First-principles data

| compound | symmetry | case | expt. | functional | remark | result |
|---|---|---|---|---|---|---|
| La8As3Se5 | R-3m | Br substituting for Se (site 1 of 3), 1 in 10 | - | r²SCAN | - | substitution energy 1.3 eV |
| HfTiV2Se8 | C2/m | sheet, 2 layers | - | r²SCAN | - | density of states within about 0.2 eV of the Fermi level 0.283 states/eV per atom; spin polarisation near the Fermi level 63.58 %; largest spin moment on one atom 1.409 μB |
| orthorhombic ordered In₀.₇₅Al₀.₂₅As₀.₅Sb₀.₅ | #25 | neutral antisite In on the Sb sublattice (next to 4 In), 32-atom simulation cell | - | GGA-PBEsol | - | calculated gap between filled and empty levels 0.000 eV |
| Sc3Pt2 | - | (10-10) film, about 12 Å thick, with Ag for the outermost Pt | - | r²SCAN | - | density of states within about 0.2 eV of the Fermi level 0.745 states/eV per atom |
| tetragonal HfMoN | #129 | - | - | optB88-vdW | - | density of states within about 0.2 eV of the Fermi level 0.378 states/eV per atom |
| (001) tetragonal Hf₅CN₄ surface | #139 | film 11.3 angstroms in thickness | - | LDA | - | work function 2.3 eV |
| (100) tetragonal UIrSi₃ surface | #107 | film 6.2 angstroms in thickness | - | GGA-PBEsol | - | density of states within about 0.2 eV of the Fermi level 1.648 states/eV per atom; spin polarisation near the Fermi level 63.68 %; largest spin moment on one atom 2.061 μB |
| (100) monoclinic Pd₄AuSn surface | #12 | film 4.2 angstroms in thickness | - | r2SCAN+SOC | - | density of states within about 0.2 eV of the Fermi level 0.695 states/eV per atom |
| (101̄0) trigonal MgZn₂F₆ surface | #162 | film 17.7 angstroms in thickness | - | GGA-PBEsol | - | surface energy 0.7 J/m² |
| FePt2 | I4/mmm | (101) surface, 13.2 Å film | - | HSE06 | - | density of states within about 0.2 eV of the Fermi level 0.348 states/eV per atom; spin polarisation near the Fermi level -15.70 %; largest spin moment on one atom 3.718 μB |
| Mg2ZrRh | F-43m | In substituting for Mg (next to 4 Mg and 4 Zr), 1 in 16 | - | r²SCAN | - | substitution energy -0.7 eV |
| orthorhombic ordered Hf₂TiSi₀.₅Ge₁.₅ | #38 | - | - | PET-OMat-S (machine-learned potential) | - | transverse speed of sound in a polycrystal 2.823 km/s; elastic Debye temperature 357.2 K |
| (001) tetragonal lithium yttrium fluoride surface | #88 | film 5.3 angstroms in thickness | - | r2SCAN+SOC | - | electron affinity 1.4 eV |
| TaMo | - | slab model of the (001) surface, around 11 Å thick, {110} surface in the parent cubic setting, substitutional Ti on the outermost Ta sites | - | HSE06 | - | calculated band gap 0.0 eV |
| SrNi2Ga2 | I4/mmm | (101) surface, 11.5 Å film | - | HSE06 | - | density of states within about 0.2 eV of the Fermi level 0.414 states/eV per atom |
| tetragonal cesium strontium trifluoride | #127 | neutral F monovacancy (4-fold site), 40-atom simulation cell | - | HISS | - | calculated widest gap near the Fermi level 7.227 eV; calculated gap between filled and empty levels 1.462 eV; net spin moment of the cell 1 μB; largest spin moment on one atom 0.026 μB |
| Al8C3N4 | R-3m | Br substituting for N (site 2 of 2), 25% Br | - | r2SCAN-L | - | density of states within about 0.4 eV of the Fermi level 0.118 states/eV per atom |
| monoclinic Mg₇In | #12 | neutral N interstitial, in the magnesium-rich limit, using a cell of 32 atoms | - | MACE-MPA-0 (machine-learned potential) | - | defect formation energy -0.7 eV |
| Ba2NiF6 | - | (0001) film, about 9 Å thick (on the ordered crystal's own axes), with Sr for the outermost Ba | - | HSE06 | - | electron affinity 0.8 eV |
| (110) monoclinic TlInF₃ surface | #12 | film 16.7 angstroms in thickness | - | HSEsol | - | calculated band gap 3.3 eV |
| trigonal Fe₂Te | #164 | 2D form, layer count 1 | - | LDA | doubtful | magnetocrystalline anisotropy (positive for an easy axis) 0.172 meV/atom; magnetocrystalline anisotropy per area of the film (positive for an easy axis) 1.280 mJ/m²; orbital moment of the most magnetic element 0.029 μB |
| (101) tetragonal Pt₄Sn surface | #87 | film 10.2 angstroms in thickness | - | MS0 | doubtful: it includes the strain energy of another functional's geometry | surface energy 1.6 J/m² |
| (001) monoclinic dilead trioxide surface | #14 | film 14.4 angstroms in thickness | - | r²SCAN | - | ionization potential 5.8 eV |
| cubic Ti₄Ni₂O | #227 | Ni-site Fe, on 1 of 8 sublattice sites | - | r²SCAN | - | density of states within about 0.4 eV of the Fermi level 0.784 states/eV per atom; spin polarisation near the Fermi level 19.64 %; net spin moment of the cell 8.725 μB; largest spin moment on one atom 1.994 μB |
| AlPO4 | Cmcm | Ge substituting for P, 1 in 8 | - | r2SCAN+D3(BJ)-ATM | - | net spin moment of the cell 1 μB; largest spin moment on one atom 0.291 μB |
| TiRu3Al2 | P4/mmm | - | - | r²SCAN | - | lattice constant a 3.026 Å; lattice constant c 8.956 Å; density 8.204 g/cm³; mean distance to the nearest neighbour 2.604 Å; shortest distance between two atoms 2.590 Å |
| tetragonal ordered Cs₀.₅Rb₀.₅HCl₂ | #97 | - | - | GGA-PBEsol | - | lowest optical phonon at the zone centre (negative if imaginary) 38.12 cm⁻¹ |
| hexagonal CrSnO₂ | #194 | neutral Sn monovacancy, 32-atom simulation cell | - | r²SCAN | - | mean outward shift of the defect site's first shell of neighbours 0.090 Å; largest shift of a host atom 0.090 Å |
| AgAlSeS | I212121 | - | - | r²SCAN | - | hole mass (harmonic mean over directions) 1.043 m_e |
| tetragonal La₂InGe₂ | #127 | - | - | HSE06 | - | energy of formation -0.9 eV per atom |
| TiAl | P3m1 | neutral Al vacancy (site 2 of 5), 40-atom cell | - | MS-B86bl | - | density of states within about 0.4 eV of the Fermi level 0.836 states/eV per atom |
| monoclinic Bi₂Se₂Te | #12 | - | Bi2Se2Te (tetradymite structure, R-3m): density = 7.94 g/cm³ (from X-ray cell) | HSE06+D3 | - | lattice constant a 7.311 Å; lattice constant b 4.221 Å; lattice constant c 10.32 Å; density 7.546 g/cm³; mean distance to the nearest neighbour 2.928 Å; mean distance from Se to its 3 nearest neighbours 2.854 Å |